Compound	Case	Method	Remark	Transition level below conduction band (+2/0) [eV]	Transition level below conduction band (+2/0, after any downhill hop at each charge) [eV]	Transition level below conduction band (+2/0, with both charges kept at one site) [eV]
an O vacancy in amorphous InGaZnO4	mean over 5 sites with 3 In + 1 Zn around the O site	hybrid DFT (HSE06)	a learned potential made the glass; not checked against measurements; the RPA puts such levels lower in energy; some of its traps are shallow in r2SCAN, and may ionise in a larger cell	0.05	-0.11	0.33